First-principles data

When Ag3Zr2F14 [P-1] is calculated with r²SCAN, the net moment is 0.00 μB/atom.

When trigonal TlCrMo2O8 [P-3m1] is calculated with r2SCAN+U, the net moment is 0.00 μB/atom.

We ran r²SCAN on tetragonal Y5ScAl4 [P4/mmm] and found that its net moment is 0.21 μB/atom.

When La15YMg4 [P4/mmm] is calculated with r²SCAN, the net moment is 0.00 μB/atom.

We ran r2SCAN+U on rhombohedral Rb2MnU3O12 [R-3m] and found that its net moment is 0.00 μB/atom.

We ran r2SCAN+rVV10 on RbKCrS3 [C2/c] and found that its net moment is 0.33 μB/atom.

When Tl2Ba2Ca3Cu4O12 [I4/mmm] is calculated with r2SCAN+U, the net moment is 0.00 μB/atom.

We ran r²SCAN on K3U2HfS6 [C2/m] and found that its net moment is 0.00 μB/atom.